DFT results

crystal  symmetry  case  theory  result
AlNi  #166  -  GGA-PBEsol  density of states within about 0.2 eV of the Fermi level 0.393 states/eV per atom
Sn2Si3CGe4  Imm2  -1% biaxial strain in the (001) plane  GGA-PBEsol  density of states within about 0.2 eV of the Fermi level 0.123 states/eV per atom; energy relative to the unstrained cell 1.819 meV/atom; mean in-plane stress, positive in tension -1.329 GPa
MgAgSb  #216  +2.4% biaxial (001) strain at constant perpendicular cell length  GGA-PBEsol  density of states within about 0.2 eV of the Fermi level 0.177 states/eV per atom; mean Fermi velocity 7.114 10⁵ m/s; energy relative to the unstrained cell 10.94 meV/atom; mean in-plane stress, positive in tension 3.014 GPa
GaAlNAs  #160  at the lattice parameters of GaAlNSb  rev-vdW-DF2  density of states within about 0.2 eV of the Fermi level 0.260 states/eV per atom
VWO5  I4mm  at 7.5 GPa  r²SCAN  density of states within about 0.2 eV of the Fermi level 0.295 states/eV per atom
IrCu2Al  #160  at 7.5 gigapascals  GGA-PBEsol  density of states within about 0.2 eV of the Fermi level 0.436 states/eV per atom
Si5C3Ge2  #119  biaxially strained by -1.6% in the (001) plane  PBE+SOC  density of states within about 0.2 eV of the Fermi level 0.228 states/eV per atom
ZrHf2NbN4  #65  +1.2% axial strain in the [010] direction  GGA-PBEsol  density of states within about 0.2 eV of the Fermi level 0.364 states/eV per atom; energy relative to the unstrained cell 2.732 meV/atom; uniaxial stress, positive in tension 6.777 GPa
Hf3Ge2  #127  +3.6% axial strain in the [110] direction  GGA-PBEsol  density of states within about 0.2 eV of the Fermi level 0.682 states/eV per atom; energy relative to the unstrained cell 13.76 meV/atom; uniaxial stress, positive in tension 6.293 GPa
AlB2-type ZrB2  -  -3.6% biaxial (0001) strain at constant perpendicular cell length  AM05  density of states within about 0.2 eV of the Fermi level 0.091 states/eV per atom; energy relative to the unstrained cell 56.57 meV/atom; mean in-plane stress, positive in tension -27.08 GPa
LuNi2B2C  #139  -  optB86b-vdW  density of states within about 0.2 eV of the Fermi level 0.496 states/eV per atom
RuCoNiSi6  #156  at 20 gigapascals  GGA-PBEsol  density of states within about 0.2 eV of the Fermi level 0.306 states/eV per atom
Fe2PdPt3Ni2  Cmmm  -  GGA-PBEsol  density of states within about 0.2 eV of the Fermi level 0.912 states/eV per atom; spin polarisation near the Fermi level -53.65 %; largest spin moment on one atom 3.108 μB
Si4C  #12  at 3 gigapascals  GFN1-xTB (tight binding)  density of states within about 0.2 eV of the Fermi level 0.219 states/eV per atom
FeB-type YPt  -  +2.4% axial strain in the [001] direction  WC+SOC  density of states within about 0.2 eV of the Fermi level 0.616 states/eV per atom
Sr2RuSnO6  #87  +0.8% axial strain in the [001] direction  GGA-PBEsol  density of states within about 0.2 eV of the Fermi level 0.504 states/eV per atom; spin polarisation near the Fermi level -99.60 %; largest spin moment on one atom 1.377 μB; energy relative to the unstrained cell 0.567 meV/atom; uniaxial stress, positive in tension 1.813 GPa
WSi3C4  P3m1  -  DFT-LDA  density of states within about 0.2 eV of the Fermi level 0.222 states/eV per atom
IrAg  #65  -  revPBE  density of states within about 0.2 eV of the Fermi level 1.026 states/eV per atom; mean Fermi velocity 3.912 10⁵ m/s
SnSi2CGe2  #156  -  PW91  density of states within about 0.2 eV of the Fermi level 0.273 states/eV per atom
Ti3PtSi4  #6  -  GGA-PBE  density of states within about 0.2 eV of the Fermi level 0.639 states/eV per atom
TiCo2Ni  #123  -  DFT-LDA  density of states within about 0.2 eV of the Fermi level 1.138 states/eV per atom; mean Fermi velocity 2.194 10⁵ m/s; spin polarisation near the Fermi level -23.85 %; largest spin moment on one atom 0.687 μB
TiOHCl  #25  +1.6% biaxial (001) strain at constant perpendicular cell length  DFT-LDA  density of states within about 0.2 eV of the Fermi level 0.618 states/eV per atom; mean Fermi velocity 1.713 10⁵ m/s; spin polarisation near the Fermi level -19.91 %; largest spin moment on one atom 0.184 μB
AuAg3  Pmmn  +2.4% uniaxial strain along [010], other dimensions held  GGA-PBEsol  density of states within about 0.2 eV of the Fermi level 0.241 states/eV per atom; uniaxial stress, positive in tension 4.377 GPa
Ge4SnC3  #156  biaxially strained by +1% in the (0001) plane  rev-vdW-DF2  density of states within about 0.2 eV of the Fermi level 0.216 states/eV per atom